* amorphous SiO2 with 4.1 OH per nm², band of the antisymmetric deformation of CH3 bonded to C (3 modes per cell) at the reacting site before the step O-H* + (O)2Hf(NEtMe)2* → (O)3Hf(NEtMe)* + HNEtMe (earlier: Hf(NEtMe)4 binds at O-H and loses NEtMe as HNEtMe, then the grafted group loses NEtMe as HNEtMe to another O-H), 1.5 nm² cell: PBEsol (remark: not checked against measurements; one small patch, and a learned potential made the glass; rough, from few k-points) per-cell infrared absorption intensity summed over x and y in the surface plane 25 km/mol
* Si0.5Ge0.5(100)-(2×1), with one Cl on each dimer atom, one impact of a neutral 15 eV Ar atom, incident along the normal, on a line that passes 0.53 Å from Cl 2.0 Å above the top and 1.22 Å from Ge at the top, slab at 0 K, depths below the host's highest atom, negative above it: r2SCAN molecular dynamics (remark: one trajectory, not a mean) depth z of the projectile 60.1 fs into the simulation -3.29 Å, depth z of the projectile 74.8 fs into the simulation -3.47 Å, depth z of the projectile 92.8 fs into the simulation -3.79 Å, depth z of the projectile 107.8 fs into the simulation -4.14 Å, depth z of the projectile 137.8 fs into the simulation -4.93 Å, depth z of the projectile 152.8 fs into the simulation -5.33 Å
* gaseous Al(NCO)2, name: bis(isocyanato)aluminium: binary-encounter-Bethe (BEB) theory on Hartree-Fock orbitals with an ωB97M-V threshold (remark: this method missed its lab check) maximum total electron-impact ionization cross section 10.5 Å²
* amorphous phase of In-Ga-Zn-O with 1:2:1 cation stoichiometry, Ga atom (with a share of the trapped electrons; neighbours O at 1.89, 1.94 and 1.95 Å; nearest metal In at 2.81 Å; 1.81 Å from the defect) at an O vacancy with one H 3.9 Å away (charge -1; as H on metal; the missing O was bonded to 1 In, 2 Ga and 1 Zn; the metals nearest to the vacant site are Ga at 1.8 Å, In at 2.0 Å, In at 2.2 Å, Zn at 2.5 Å and In at 3.2 Å): r2SCAN (remark: not checked against measurements; a learned potential made the glass; the structure isn't a minimum in HSE06; metals trap two of the electrons, and in HSE06 such forms are almost never as stable as charge +1; without the cell's charged background, about 0.2 eV higher per unit of positive charge; with the core hole its sign may differ) Ga 1s binding energy shift without final-state effects, relative to the Ga average in the defect-free film -0.16 eV, Ga 1s binding energy shift in the initial-state approximation, relative to the same atom without the defect -0.47 eV
* Sc/V co-substituted Pca2₁ HfO2 (Sc on 6.25% of cation sites, V on 6.25% of cation sites), 0 GPa, one Hf28Sc2V2O64 quasirandom supercell, spatially uniform +P to −P switching, cross-plane oxygen motion through Pbcm: LDA (remark: not checked against measurements) transition-state energy for polarization switching, relative to the initial polar state 128.7 meV per formula unit, reaction energy of polarization switching, E_final − E_initial, without dopant rearrangement 8.1 meV per formula unit, c-axis spontaneous polarization, half the polarization change on switching 73.3 μC/cm²
* the gas-phase dissociative electron attachment e⁻ + P(SiMe3)Cl2 → PCl2 + SiMe3⁻: PBE0-D3(BJ)//ωB97X-D3(BJ) (remark: not checked against measurements) Eth (thermochemical, 0 K) 2.09 eV
* O vacancy with 2 of its neighboring O swapped for 2 N, near the a-HfO2/a-In2O3 interface, in the amorphous In2O3, 1.3 Å away from interface 1: r2SCAN (remark: one site in one model; the glass itself may hold the carrier; the defect moves or rebonds away from this site; an unsure charge correction; the same calculation in HSE06 missed its lab check) trap energy ET − EV for the +6/+5 transition, with respect to the a-In2O3 valence band 0.85 eV
* amorphous phase of In-Ga-Zn-O with 2:1:1 cation stoichiometry, In atom (with a share of the trapped electrons; neighbours O at 2.15, 2.22, 2.30, 2.41 and 2.50 Å; nearest metal Ga at 2.80 Å; 1.76 Å from the defect) at an O vacancy holding one H (charge -1; as H on metal; the missing O was bonded to 1 In, 1 Ga and 1 Zn; nearest metals Ga at 1.5 Å, In at 1.8 Å, Zn at 2.1 Å, In at 3.6 Å and In at 3.6 Å): HSE06 on r2SCAN geometries (remark: such values missed their lab check, which had only other elements; a learned potential made the glass; it may ionize in a larger cell; metals trap two of the electrons, and in HSE06 such forms are almost never as stable as charge +1) quadrupole coupling constant C_Q of ¹¹⁵In 219 MHz, electric field gradient asymmetry parameter 0.36
* oxidative attack of H2O2 on the Si–Si bond of Si(OH)3–SiH(SiH3)2 (a cluster representing silicon) in water, 1 M etchant, +3 explicit H2O, multi-step oxidation: r2SCAN-D4/SMD//B3LYP-D4 (remark: this method missed its lab check) overall free-energy barrier ΔG‡ (25 °C, largest climb from the reactants or any earlier minimum) 61.8 kJ mol⁻¹, log10 of the Eyring rate constant per bond (s⁻¹) at 25 °C and 1 M etchant 2.0
* reactant complex of the gas-phase oxidative addition NbCp(CO)3 + HI → NbHCpI(CO)3, S = 0: PW6B95-D3(BJ)//ωB97X-D3(BJ) (remark: not checked against measurements) enthalpy relative to the separated reactants at 298 K -79.4 kJ mol⁻¹
* hafnium disilicide (Cmcm, #63), C49 structure with c < a < b, stretched along [010], all other stresses fully relaxed: r2SCAN stored elastic energy at 15% elongation 141.8 meV atom⁻¹, stored elastic energy at 17.5% elongation 183.6 meV atom⁻¹, stored elastic energy at 20% elongation 227.1 meV atom⁻¹, stored elastic energy at 22.5% elongation 270.9 meV atom⁻¹, stored elastic energy at 25% elongation 313.3 meV atom⁻¹, stored elastic energy at 27.5% elongation 355.6 meV atom⁻¹
* individual Mo atom on an uncovered IrO2(110) substrate, unreacted adsorbed state: PBEsol (remark: the same calculation in r2SCAN+rVV10 missed its lab check; may include a change of the surface itself; rests on an intact structure that is metastable against reacting with the surface; the thin slab distorts) −E_ads, relative to the free atom (positive for stable adsorption) 5.65 eV
* Si dangling bond with three C neighbors and an added S atom near the polar 4H-SiC/SiO2 interface, depth 0.8 Å in the 4H-SiC, SiO2 on Si-face (0001), interface 1: HSE06 (remark: one site in one model; the passivant also bonds to other atoms; its rebonding leaves an atom further out short of a bond; this method missed its lab check) isotropic C-13 hyperfine coupling of the atom with the most spin at charge state 0 87.1 MHz
* HZO (P21, #4), Li-for-Hf substitution (LiHf), ordered alloy, chemical potentials referenced to the elemental phases: r2SCAN with HSE06 band edges (remark: not checked against measurements) formation energy with the Fermi level at midgap 6.73 eV, stable charge state q at midgap EF -3 e
* 4H-SiC (P63mc), Cl on C's site next to Ti on Si's site, 4H polytype, charge 0, spin 1/2, on the quasi-cubic site of C and the quasi-cubic site of Si, about Cs symmetry, nucleus: Si with 3 C at 1.82 to 1.84 Å and 1 Cl at 2.24 Å, 3.84 Å from the atom with the most spin, mean of 2 alike: DD-PBE0 on HSE06 geometries (remark: the ground state is unsure) local spin population from Voronoi analysis 0.011 electrons
* RhH(CO)4 + CH3SH → Rh(CH3S)(CO)4 + H2 (gas-phase protonolysis): PBE0-D3(BJ) on a saddle from the learned potential OrbMol-v2 (remark: not checked against measurements; DFT didn't confirm this saddle) singlet transition-state energy without ZPE relative to the free reactants 273.9 kJ mol⁻¹
* oxygen-vacancy–fluorine complex near the interface of a-Al2O3-capped β-Ga2O3(-201), in the amorphous Al2O3, 3.1 Å away from interface 1: HSE06 (remark: one site in one model) net spin magnetic moment in charge state +1 0.00 Bohr magnetons, d(F–Al), shortest bond of the F atom, q = +1 1.845 Å, intrinsic atomic orbital (IAO) partial charge of F in charge state +1 -0.51 e
* Ti atom occupying an Ru site in amorphous Ru46W28N26, mean across local environments, one per site: r2SCAN (remark: a learned potential made the glass) QB(Ti) 1.52 e, volume assigned to titanium by Bader partitioning of the charge density 8.9 Å³, magnetic moment of Ti 0 Bohr magnetons, shortest interatomic distance from Ti 1.97 Å
* Ga3≡N• dangling bond near the Al₂O₃/GaN(0001) interface, 1.0 Å into the GaN from interface 2, the N face, (000-1), of GaN against Al2O3, total charge 0, reaction: N-H + H′2 → N-H′ + HH′: HISS + transition-state theory with a kT/h prefactor (remark: one path at one site in one model; not checked against measurements) log10 of the ZPE-corrected forward rate constant in s⁻¹ at 125 °C -28.7, log10 of the ZPE-corrected forward rate constant in s⁻¹ at 400 °C -11.4, decadic logarithm of the ZPVE-corrected rate constant of the reverse reaction in s⁻¹ at 125 °C -28.8, decadic logarithm of the ZPVE-corrected rate constant of the reverse reaction in s⁻¹ at 400 °C -11.5
* hydroxylated m-HfO2(001) surface with 7.6 nm⁻² of bridging OH, reaction O-H* + O-SiCl3* → (O)2SiCl2* + HCl (later ligand exchange; following O-H* + SiCl4 → O-SiCl3* + HCl; the grafted Si is bonded to two O and one OH of the surface), simulation cell of area 1.06 nm²: rev-vdW-DF2//r2SCAN+rVV10 (remark: r2SCAN+rVV10 missed its lab check on barriers; the forward barrier counts from a state in which a bond has already changed) activation energy (from an intermediate) 0.82 eV, reverse barrier, transition-state energy minus that of an intermediate 0.79 eV, effective barrier with desorption included (largest climb from any state to a later one along the reaction path) 0.93 eV
* bixbyite yttrium oxide, Ni-for-Y substitution (NiY), charge -2, spin 1/2, on the Y site with 6 O at a mean 2.28 Å, about C1 symmetry, nucleus: O with 1 Ni at 2.01 Å and 3 Y at 2.21 to 2.31 Å, 2.01 Å from the atom with the most spin: DD-PBE0 on HSE06 geometries ¹⁷O hyperfine coupling (Axx + Ayy + Azz)/3 -0.29 MHz, ¹⁷O dipolar hyperfine coupling T (A∥ = a_iso + 2T) -3.12 MHz, ¹⁷O quadrupole coupling constant -2.83 MHz, local spin population from Voronoi analysis 0.008 electrons
* hydroxylated rutile SnO2(110) (OH_t 4.7 nm⁻², OH_br 4.7 nm⁻²), Cl atom (in Cl5Si2; bonded to Si; one of 5 alike) of the adsorbed product of the step O-H* + Si2Cl6 → O-Si(SiCl3)Cl2* + HCl (SiCl3 = trichlorosilyl), adsorbed at an areal density of 0.78/nm²: PBEsol ΔSCF on r2SCAN+rVV10 geometries (remark: not checked against measurements; the product may have lower forms) Cl 2p3/2 binding energy shift relative to Cl bonded to Si in gas-phase Si2Cl6 -1.29 eV
* rhombohedral barium titanate, Si-for-O substitution (SiO): r2SCAN Si–O nearest-neighbour bond length for charge +6 1.67 Å, displacement of Si from the lattice site in charge state +6 1.97 Å, Si–O nearest-neighbour bond length for charge +4 1.63 Å, displacement of Si from the lattice site in charge state +4 1.13 Å, Si–O nearest-neighbour bond length for charge +2 1.72 Å, displacement of Si from the lattice site in charge state +2 1.02 Å
* polar orthorhombic (Pca21) Hf0.5Zr0.5O2 with Be on 3.12% of the cation sites and compensating vacancies on 1.56% of the O sites, (111) film with εxx = εyy = -2% in the film plane, one Zr16Hf15BeO63 SQS supercell, homogeneous reversal via space group Pbcm, O atoms traversing the cation planes: r2SCAN (remark: not checked against measurements) transition-state energy for polarization switching, relative to the initial polar state 134.9 meV per formula unit, reaction energy of polarization switching, E_final − E_initial, without dopant rearrangement 5.2 meV per formula unit, c-axis spontaneous polarization, half the polarization change on switching 64.4 μC/cm²
* F-43m phase of ZnSe with N-for-Se substitution at 6.25% of the Se positions (doping level 1.4×10²¹ cm⁻³), periodic charge-neutral doping, pristine r2SCAN lattice constants, SOC not included: r2SCAN (remark: not checked against measurements) free-hole density normalized to the dopant density (p/N_dop) 1
* hydroxylated bixbyite In2O3(111), with 3.4 bridging OH per nm², reaction O-Sn(OMe)3* + H2O → O-Sn(OH)(OMe)2* + MeOH (co-reactant's ligand exchange; following O-H* + Sn(OMe)4 → O-Sn(OMe)3* + MeOH; the grafted Sn is bonded to two O of the surface), 1.78 nm² cell: r2SCAN+rVV10 product-state bond length of the newly formed Sn–O bond 2.03 Å
* aluminum antimonide (F-43m, #216), C-for-Al substitution (CAl), -1 charge state, 1 × 10²⁰ defects per cm³, at 300 K within the relaxation time approximation, excluding scattering by free carriers: r2SCAN + T-matrix and Boltzmann transport (remark: this method missed its lab check on dopants that give free carriers; the defect's scattering is probably a little low) cut-off frequency below which phonon modes account for 50% of the lattice heat conduction 1.5 THz, phonon MFP Λ at κ_cum/κL = 50% 180 nm
* bare W(110), surface W atom (bonded to H and 10 W, and to C of the adsorbate; level with the adsorbate-free surface's top heavy atom; one of 2 alike) beside intact adsorbed C2H4, coverage 0.88 per nm²: r2SCAN on r2SCAN+rVV10 geometries Bader atomic charge q(W) in the electronic ground state 0.14 e, atoms-in-molecules (AIM) charge on W with the core vacancy present and its charge counted -0.43 e, peak-to-peak variation of the initial-state tungsten 4f7/2 shift among like atoms 0.08 eV
* amorphous In-Zn oxide (In:Zn = 1:5), O atom (neighbours Zn at 1.94 Å (which has 4 O), Zn at 1.94 Å (4 O), In at 2.06 Å (5 O)), defect-free, quenched sample 6, 1 eV broadening, energy scale calibrated to ZnO's measured peak: r2SCAN with a full core hole (remark: not checked against measurements; a learned potential made the glass) height of the only peak in the O K-edge absorption cross-section 1.02 Mb
* SiH3N(CH3)2 adsorbed on Si-terminated PtSi(011) (axes b < a < c) precovered with 3.8 CH3 per nm², A = 1.58 nm²: rev-vdW-DF2 (remark: this method missed its lab check on clean surfaces) chemisorption or physisorption energy (negative if bound) -1.04 eV, shift in adsorption energy vs. the clean surface (positive if weaker) 0.35 eV
* bare GaN(10-10), C atom (in C8H13Pt; bonded to 3 H and Pt; one of 2 alike) of reacted Pt(MeCp)Me3 (split into C8H13Pt (on Ga and N) and CH3 (on Ga)), coverage 1.01 per nm²: r2SCAN+rVV10 (remark: other products may be lower) C-H bond distance 1.09 Å, C-Pt bond distance 2.10 Å, z coordinate relative to the highest non-hydrogen atom of the slab without adsorbate 3.1 Å
* clean GaN (11-20), neutral Be atom on Ga's site, surface supercell of 1.14 nm²: r2SCAN+rVV10 (remark: this method missed its lab check; may include the trapping of the dopant's carrier) ΔE_seg, 5th atomic layer → surface layer (< 0 if favourable) -1.11 eV, segregation energy from the fifth to the second atomic layer (negative if favorable) -0.41 eV, E_seg (atomic layer 5 → 3, negative if favorable) -0.08 eV, segregation energy to the fourth atomic layer, referenced to the fifth layer (negative if favorable) -0.03 eV